Computed values

the gas-phase protolysis Pt(CH3)CpCl2 + HCl → PtCpCl3 + CH4 was studied in ωB97M-V//ωB97X-D3(BJ) (remark: this method missed its lab check on transition metals' reaction enthalpies), where its 298 K reaction enthalpy equals -11.8 kJ mol⁻¹, its Gibbs free energy of reaction at 100 °C and 1 bar equals -15.4 kJ mol⁻¹, its Gibbs free energy of reaction at 200 °C and 1 bar equals -16.0 kJ mol⁻¹, its Gibbs free energy of reaction at 300 °C and 1 bar equals -16.5 kJ mol⁻¹ and its Gibbs free energy of reaction at 400 °C and 1 bar equals -16.8 kJ mol⁻¹. The ligand transfer F* + Sn(acac)2 → acac* + SnF(acac), which hands acac to a top Sn atom (originally bonded to 6 F) on SnF4(001) (1.65 nm² cell) was studied in HSE06-D3(BJ)//r²SCAN+rVV10 (remark: not checked against measurements), where its overall reaction energy, separated reactants to separated products equals -0.76 eV, its energy of reaction from the isolated reactants to the adsorbed products, without desorption equals -1.55 eV and its desorption energy of the volatile product equals 0.79 eV. Within r²SCAN with semicore states, an O atom (bonded to 4 In at 2.09 to 2.34 Å) in amorphous In-Ga oxide (In:Ga = 3:1) (defect-free, quenched sample 6) (remark: such values missed their lab check; a learned potential made the glass) is found to have a C_Q (e²qQ/h) of ¹⁷O of 2.76 MHz. Within RPBE, a single Sn adatom on bare β-Mo2N(001) (remark: the same calculation in r2SCAN+rVV10 missed its lab check on metal adatoms) is found to have an E_ads (vs. isolated atom, negative = bound) of -3.516 eV. A substitutional aluminum impurity at the gallium site complexed with a substitutional calcium impurity at the gallium site in beta-Ga2O3 (C2/m) (charge -1, on the Ga site with 6 O at 1.94 to 2.07 Å) was studied in r2SCAN (remark: such values missed their lab check), where its ΔE_B(O 1s) w.r.t. perfect bulk (initial-state approx., 1 atom, 3.2 Å from defect center) equals -0.53 eV, its ΔE_B(O 1s) w.r.t. perfect bulk (initial-state approx., 1 atom, 3.3 Å from defect center) equals -0.39 eV, its initial-state ΔE_B(O 1s), defective minus perfect crystal, for a single atom 3.6 Å from the defect centre (lower signed value of 2 site types there) equals -1.10 eV and its initial-state chemical shift of the oxygen 1s binding energy, referenced to the perfect lattice, for the atom with the higher value of 2 distinct kinds lying 3.6 Å from the centre of the defect equals -0.80 eV. A substitutional arsenic impurity at the nitrogen site complexed with a substitutional iron impurity at the gallium site in alpha-GaN (charge +1, spin 2, about C3v symmetry, nucleus: N with 4 Ga at 1.97 to 2.00 Å, 2.66 Å from the atom with the most spin) was studied in HSE06 (remark: may be spin-contaminated), where its integrated p spin density inside the atomic PAW sphere equals 0.016 electrons. the surface reaction HCOOH(ads) → HCO(ads) + OH(ads) on CO-covered Ru(0001) (5.9 CO per nm²) (1.02 nm² cell) was studied in harmonic transition-state theory on r²SCAN+rVV10//rev-vdW-DF2 (remark: the same calculation in rev-vdW-DF2 missed its lab check on clean surfaces' barriers; an adsorbed state may be short-lived), where its log10 of the reverse rate constant in s⁻¹ at 300 °C, per site at unit coverages equals 4.3. interstitial Si near the interface of SiO2 on Si(001) (model 3) (2.3 Å into the amorphous SiO2 from interface 1, bonded to 2 O + 2 Si at charge +2, bonded to 3 Si at charge -2) was studied in r2SCAN (remark: one site in one model; one charge is only metastable; includes a wider rearrangement of the stack; the defect moves or rebonds away from this site; its depth differs with its charge; the same calculation in HSE06 missed its lab check), where its E(+2/+1) − E_V, with E_V of Si equals -0.15 eV. The ligand transfer O* + PCl3 → O-PCl2* + Cl*, which hands Cl to a top Zr atom (originally bonded to 6 O) on bare monoclinic ZrO2(-111) (1.33 nm² cell) was studied in r²SCAN+rVV10 (remark: not checked against measurements; a higher saddle may lie on the way; a lower path may exist; other bonds change too; the saddle may be that of another motion), where its energy barrier referenced to an intermediate equals 1.31 eV, its relative energy of the transition state, with the separated reactants as zero equals 0.21 eV, its backward barrier from an intermediate equals 3.29 eV and its maximum energy climb along the reaction path, from any state to a later one equals 1.31 eV. Co interstitial in a-Na2Si2O5 (Fermi level at mid-gap) was studied in r²SCAN+rVV10 on r²SCAN geometries (remark: not checked against measurements; a learned potential made the glass), where its thermodynamically stable charge state equals 2 e. Within HSE06 on r²SCAN geometries, an O atom (bonded to 2 Ga and 2 Zn; 3.58 Å from the defect) at an O vacancy holding one H (charge +1; as H on metal; the missing O was bonded to 3 Ga; nearest metals Ga at 1.8 Å, Ga at 1.9 Å, Ga at 2.9 Å, Ga at 3.5 Å and Zn at 3.5 Å) in amorphous Ga-Zn oxide (Ga:Zn = 2:1) (remark: such values missed their lab check; a learned potential made the glass) is found to have a C_Q (e²qQ/h) of ¹⁷O of -4.61 MHz. Within r2SCAN, an O atom (bonded to 3 In and 1 Ga; 3.18 Å from the defect) at an O vacancy (charge 0; the missing O was bonded to 1 In, 1 Ga and 2 Zn; nearest metals In at 1.7 Å, Zn at 1.9 Å, Zn at 2.2 Å, Ga at 2.6 Å and In at 3.6 Å) in amorphous In-Ga-Zn-O (In:Ga:Zn = 3:2:1) (remark: such values missed their lab check; a learned potential made the glass; includes a lasting rearrangement of the glass) is found to have a C_Q (e²qQ/h) of ¹⁷O of 3.01 MHz and a quadrupole asymmetry parameter η of 0.65. Within r2SCAN, a substitutional aluminum impurity at the silicon site complexed with a nitrogen vacancy in beta-Si3N4 (P63/m) (on the N site with 3 Si neighbours at a mean 1.73 Å, net spin 1 μB at charge +1 and 0 μB at charge 0) (remark: one charge is never the lowest (negative U); one charge would lose its carrier to a band; such energies were too low in their lab check) is found to have a vertical optical emission energy, conduction band to defect, charge +1 before capture of 3.48 eV and a vertical hole photoionization energy of the defect in charge state +1 of 1.51 eV. perovskite CaTiO3 with 2 K at Ca sites and 2 Ta at Ti sites among 8 formula units (one quasi-random cell, stress-free, space group Cc) was studied in r²SCAN+rVV10 (remark: not checked against measurements), where its calculated bandgap energy equals 2.76 eV. Within HSE06 ΔSCF on r²SCAN+rVV10 geometries, a surface Zn atom (bonded to 3 O; 1.4 Å below the adsorbate-free surface's top heavy atom) beside reacted SiH3(NiPr2) (split into C6H16NSi (on O) and H (on Zn)) on hydroxylated wz-ZnO(0001) (5.6 μ-OH nm⁻²) (coverage 0.92 per nm²) (remark: its lab check passed, but had no case like this; the slab has an unscreened polarization field; the slab's own field lowers the top's lines by roughly 0.2 eV against the substrate's; its calibration, in a metal, may not carry over; other products may be lower) is found to have a Zn 2p3/2 binding energy (referenced to the vacuum level of the adsorbate-free surface, calibrated to one measured line) of 1025.02 eV. S on Si's site next to a vacancy of Si in 3C-SiC (F-43m) (in the lowest form on its migration path) was studied in r2SCAN (remark: not checked against measurements), where its algebraically smallest eigenvalue of P_ij, the elastic dipole tensor, in the +1 charge state with E_F at the valence-band edge (positive if the crystal expands) equals -33.0 eV, its middle eigenvalue of the elastic dipole tensor, charge state +1, E_F at the valence band maximum (positive for lattice expansion) equals -6.0 eV and its elastic dipole tensor, max. principal value (q = +1, E_F at VBM, > 0 for expansion) equals 1.9 eV. Within PBE0-D3(BJ)//ωB97X-D3(BJ), the reaction of Al(C2H5)2(NH2) with NH3 to form Al(C2H5)(NH2)2 and C2H6 in the gas phase is found to have a 298 K reaction enthalpy of -94.1 kJ mol⁻¹. Br on Sb's site in zinc-blende GaSb (F-43m) was studied in r²SCAN+rVV10, where its net atomic charge of Br from Bader analysis, defect charge state +2 equals -0.58 e, its net atomic charge of Br from Bader analysis, defect charge state +1 equals -0.57 e and its net atomic charge of Br from Bader analysis, defect charge state 0 equals -0.57 e. In–As bond oxidation in In(OH)2(H2O)-AsH2 (InAs cluster model) by aqueous H2O2 (2 further explicit waters, etchant at 1 mol/L, multistep oxidation) was studied in ωB97M-V/SMD//B3LYP-D4 (remark: this method missed its lab check; probably too high, as this functional overestimates saddles with a long O-O bond; includes the metal's uptake of water; the metal may hold too few waters), where its ΔG(TS2) vs. separated reactants (As–O forming, In–As and O–O breaking, H transfer, 25 °C) equals 115.8 kJ mol⁻¹. Within HSE06 on r²SCAN geometries, an O atom (bonded to 1 Ga and 2 Zn; 3.20 Å from the defect) at an O vacancy (charge +2; the missing O was bonded to 1 Ga and 3 Zn; nearest metals Ga at 2.1 Å, Zn at 2.7 Å, Zn at 2.8 Å, Zn at 2.9 Å and Ga at 3.2 Å) in amorphous gallium-zinc oxide (1:1 Ga:Zn) (remark: such values missed their lab check; a learned potential made the glass; includes a lasting rearrangement of the glass) is found to have a C_Q (e²qQ/h) of ¹⁷O of 5.82 MHz. Within ωB97M-V//ωB97X-D3(BJ), the pre-reactive complex for gas-phase ligand exchange between Al(C2H5)(CH3)2 and Zn(C2H5)2 to form Al(C2H5)2(CH3) and Zn(C2H5)(CH3) (singlet) (remark: not checked against measurements) is found to have a H(298 K) − ΣH(free reactants, 298 K) of -42.4 kJ mol⁻¹. An O atom (bonded to 2 In and 1 Zn; to 3 In and 1 Zn without the defect; 1.77 Å from the defect) at interstitial H (charge +1; as a hydroxyl; nearest metals Ga at 2.4 Å, In at 2.6 Å, In at 2.8 Å, In at 2.9 Å and Zn at 3.2 Å) in amorphous In-Ga-Zn oxide (In:Ga:Zn = 10:1:1) was studied in LAK on r²SCAN geometries (remark: such values missed their lab check; a learned potential made the glass; includes a lasting rearrangement of the glass), where its C_Q (e²qQ/h) of ¹⁷O equals 3.15 MHz. An O atom (neighbours Ga at 1.85 Å (which has 5 O), Zn at 2.15 Å (4 O), In at 2.23 Å (6 O), In at 2.25 Å (5 O); 2.44 Å from the defect) at an O vacancy (charge +2; the missing O was bonded to 2 In and 1 Ga; nearest metals Ga at 2.3 Å, In at 2.5 Å, Zn at 2.6 Å, In at 2.9 Å and Zn at 3.2 Å) in amorphous phase of InGaZnO4 (3 K/ps quench) was studied in r²SCAN ΔSCF (remark: not checked against measurements; a learned potential made the glass; includes a lasting rearrangement of the glass; without the cell's charged background, about 0.2 eV higher per unit of positive charge), where its O 1s BE shift vs. mean O BE of the defect-free film equals 0.35 eV. Within ωB97M-V//r²SCAN+rVV10, the etch reaction MgF2(s) + 2 CF3COOH(g) → Mg(CF3COO)2(g) + 2 HF(g) of MgF2 in its bulk form (P42/mnm) (remark: only r2SCAN+rVV10 has a lab check's verdict) is found to have an overall ΔE per removed atom of 3.29 eV.